Simulation summary

Q: What does r2SCAN meta-GGA give for a monoclinic Gd2ZnO4(311) slab (C2/m) (terminated by Gd2ZnO over 3 O)?
A: The moment within spheres of topmost atoms (Gd) is 6.81 μB.

Q: What does r2SCAN meta-GGA give for a tetragonal BaCr2As2(101) slab (I4/mmm) (terminated by half a plane of Ba over Cr)?
A: The moment within spheres of topmost atoms (Cr) is 3.31 μB.

Q: What does r2SCAN+U give for the (101) surface of Ca2FeO3Cl (P4/nmm) (ending in O over Fe)?
A: The moment within spheres of topmost atoms (Fe) is 3.69 μB.

Q: What does r2SCAN meta-GGA give for a monoclinic LaAg2F6(001) slab (C2/m) (terminated by Ag over F)?
A: The moment within spheres of topmost atoms (Ag) is 0.23 μB.